Task: estimate the r²SCAN+rVV10 result for the etch step NF3(g) → F (on 1 Mg) + NF2 (on 3 Mg and 1 O), with the surface's O-Mg and Mg-O parted (NF3 breaking its N-F bond) on adsorbate-free MgO(100) (cell area 1.41 nm²).
Answer: fluorine–nitrogen separation in the transition state for the bond that breaks 1.87 Å and lower bound on the wavenumber of the unstable (imaginary) mode at the TS 226 1/cm